First-principles data

formula & symmetry & method & bare plasma frequency ω_pl [eV] & rms Fermi velocity ⟨v_F²⟩^(1/2) [×10⁵ m/s] & λ × ρ_0 [×10⁻¹⁶ Ω m²] & lowest plasma frequency ω_p [eV] & largest intraband plasma frequency [eV] & ρ_0λ along the best axis [×10⁻¹⁶ Ω m²] \\
\hline
Ca₃Ir₂Al₂ & No. 57 & DFT (r2SCAN) & 2.10 & 2.98 & 36.0 & 1.78 & 2.36 & 29.4 \\